Compound; Symmetry; Case; Method; Remark; Result
monoclinic ZrPtSSe3; Cm; -; r²SCAN+D3(BJ); doubtful; hole effective mass (harmonic mean over directions) 0.695 m₀
monoclinic Co2Pt5Ni3; C2/m; -; SOGGA; doubtful: it includes the strain energy of another functional's geometry; heat of formation -0.09 eV per atom
monoclinic Ru3Co3Ni2Al4; P2/m; Pd-on-Co substitution (8-fold site), 16.7% Pd doping; MS-PBEl; -; "D(E) averaged from about 0.4 eV below to about 0.4 eV above EF 0.703 states/eV per atom; spin polarization P close to the Fermi level -2.23 %; maximum local spin moment 1.320 μB"
1T-WSe2; P-3m1; -; optB88-vdW; -; D(E) averaged from about 0.4 eV below to about 0.4 eV above EF 0.481 states/eV per atom
trigonal RaAlO6I; P312; neutral interstitial I, 27 atoms per supercell; DD-r²SCANH; doubtful: the cell's symmetry or starting geometry may have kept it from a lower structure; "computed largest energy gap near the Fermi level 3.269 eV; computed highest occupied to lowest unoccupied eigenvalue gap 3.269 eV; cell spin magnetic moment 1 μB; maximum local spin moment 0.628 μB"
rhombohedral Mg2LaZn2Sn2 (11-20) surface; R-3m; 4.7 Å thick layer; HSE06; -; vacuum work function 3.68 eV
trigonal ordered AlP0.5As0.5; P3m1; neutral interstitial As, 64-atom simulation cell, with respect to the elemental phases; PET-OMat-S (machine-learned potential); -; defect formation enthalpy ΔHf 3.34 eV
trigonal RuCu8Al3; P3m1; neutral vacant Cu site (site 6 of 8), 36-atom simulation cell, with respect to the elemental phases; optB88-vdW; doubtful: it includes the strain energy of another functional's geometry; defect formation enthalpy ΔHf 0.20 eV
trigonal IrRhCoCu; P3m1; -; PBEsol; -; K0 254 GPa
trigonal Ta2VO6 (11-20) surface; P-31m; 5.2 Å thick layer; HSE06; -; net magnetization 0.33 Bohr magnetons per atom
Sc2Au2Zn3; -; film with its surfaces parallel to the (100) planes, thickness ≈ 9 Å, indices referred to the ordered cell, Cu substituted for the outermost Au; HSE06; -; D(E) averaged from about 0.2 eV below to about 0.2 eV above EF 0.496 states/eV per atom
Cu2GeS2Te; Imm2; (100) surface, 3.9 Å film; r²SCAN; -; computed bandgap energy 0.67 eV
monoclinic MgSnFeF6 (100) surface; C2; 10.5 Å thick layer; HSE06; -; maximum local spin moment 3.556 μB
cubic TiCoNiGa; F-43m; -; MACE-MPA-0 (machine-learned potential); -; volume per atom 12.5 Å^3/atom
tetragonal ordered Sn0.5Ge0.5Se2; P-42c; -; r²SCAN+D3(BJ); -; heat of formation -0.34 eV per atom
triclinic Cd4HgS4Se; P1; Sb-on-S substitution (site 4 of 4), substitution level 1/16; r²SCAN+D3(BJ)-ATM; doubtful: it includes the strain energy of another functional's geometry; ΔE_sub 2.33 eV